RbBC4N4 (rubidium tetracyanoborate) in #88, neutral Va_Rb, 40-atom cell, μ_i = μ_i(pure element)
functional: vdW-DF-cx
remark: doubtful: it includes the strain energy of another functional's geometry
formation enthalpy: 7.32 eV

Cs2ZnSi in #63, neutral Cu_i, 32-atom cell, μ_i = μ_i(pure element)
functional: GGA-PBEsol
formation enthalpy: 1.42 eV

NaBaAgSnS4 in #82, neutral Va_Sn, 32-atom cell, μ_i = μ_i(pure element)
functional: r²SCAN
formation enthalpy: 5.45 eV

Ca2RuRh3Si4 in #115, neutral Ru_i, 30-atom cell, μ_i = μ_i(pure element)
functional: r²SCAN
formation enthalpy: 1.76 eV

La6BiSb3Te2 in #2, neutral Va_Te, 36-atom cell, μ_i = μ_i(pure element)
functional: PET-OMAD-S (machine-learned potential)
formation enthalpy: 3.04 eV

InGaSe3 in Cc, neutral Ga-on-In antisite, 30-atom cell, from the pure elements
functional: r2SCAN+D4
formation enthalpy: 0.00 eV

ZrTiSe3Te in #156, neutral Va_Te, 54-atom cell, μ_i = μ_i(pure element)
functional: r2SCAN+D3(BJ)
formation enthalpy: 2.01 eV

TiPt4Se5Te5 in #156, neutral Va_Te (site 3 of 5), 45-atom cell, μ_i = μ_i(pure element)
functional: vdW-DF-C09
remark: doubtful: it includes the strain energy of another functional's geometry
formation enthalpy: 1.96 eV

In2AlAs2Sb in P1, neutral As vacancy (site 3 of 4), 24-atom cell, from the pure elements
functional: GGA-PBEsol
formation enthalpy: 1.95 eV

Bi4V2O11 in #2, neutral vanadium antisite on the Bi site (site 2 of 2), 34-atom cell, μ_i = μ_i(pure element)
functional: r2SCAN+D3(BJ)
remark: doubtful: it includes the strain energy of another functional's geometry
formation enthalpy: -1.97 eV

Hf2Nb4CN5 in P3m1, neutral Hf vacancy (next to 3 C and 3 N), 48-atom cell, from the pure elements
functional: PET-OMAD-S (machine-learned potential)
formation enthalpy: 4.89 eV

Hf2Pt9Sb in #123, neutral Va_Pt (site 2 of 4), 24-atom cell, μ_i = μ_i(pure element)
functional: HSE
remark: doubtful: it includes the strain energy of another functional's geometry
formation enthalpy: 2.35 eV

TaW2SnS8 in #156, neutral Va_W (site 1 of 2), 36-atom cell, μ_i = μ_i(pure element)
functional: SevenNet-0 (machine-learned potential)
remark: doubtful: it includes the strain energy of another functional's geometry
formation enthalpy: 4.60 eV

Sr2MgIn7 in #115, neutral Sr_i, 40-atom cell, μ_i = μ_i(pure element)
functional: GGA-PBEsol
formation enthalpy: 1.52 eV

Ti2V11 in R-3m, neutral Ti vacancy, 52-atom cell, V-rich
functional: GGA-PBEsol
formation enthalpy: 3.98 eV

MgNi9Sb2 in #123, neutral Va_Sb, 48-atom cell, μ_i = μ_i(pure element)
functional: SevenNet-0 (machine-learned potential)
formation enthalpy: 2.52 eV